First-principles data

1. Al3P2As in P-4m2, tetragonal: DD-RSH-CAM theoretical lowest direct bandgap 2.207 eV
2. Nb2CdMgS7 in C2, monoclinic: MS1 cell volume per atom 25.8 Å³/atom
3. TaInO4 in C2/m, monoclinic: PBEsol min. optical phonon freq. at Γ (imag. as negative) 32.22 cm^-1, mean high-frequency relative permittivity 4.089, direction-averaged n(0) 2.022
4. Pt2ZrS2Te4 in P3m1, trigonal, +2.25% biaxial strain in the (0001) plane, other dimensions held: HISS density of states within about 0.2 eV of the Fermi energy 0.249 states/eV per atom
5. Rh5Ti in Cmmm, orthorhombic, -1% uniaxial strain along [001]: r2SCAN cell volume per atom 13.8 Å³/atom
6. Mg2Cd3Se5 in R-3m: r2SCAN+SOC cell volume per atom 22.0 Å³/atom
7. wurtzite BeS, -1% biaxial strain in the (0001) plane: r2SCAN cell volume per atom 14.2 Å³/atom
8. Sb4AsPS4 in Cm: rVV10 cell volume per atom 25.2 Å³/atom
9. CaC2-type BaO2, +3% shear strain between [001] and [110]: vdW-DF-cx theoretical band gap Eg 2.12 eV
10. Sc2S2Te in R3m, rhombohedral: r2SCAN+rVV10 density 3.959 g/cc, mean nearest-neighbour (NN) spacing 2.645 Å, lattice parameter along the a axis 3.815 Å, lattice parameter c 28.12 Å, mean Sc-site bond distance (CN = 6) 2.694 Å
11. Ba3SSe2 in C2/c, monoclinic: r2SCAN (remark: doubtful) electron band mass 0.43 m0
12. PtSe in P42/mmc: PBEsol stiffness matrix element C33 268.3 GPa, stiffness matrix element C44 17.74 GPa, Γ-point frequency of the computational cell's topmost phonon branch 284.3 cm^-1, isotropic Poisson ratio (VRH) 0.410, polycrystalline P-wave velocity 3.760 km/s, S-wave velocity of the polycrystalline material 1.470 km/s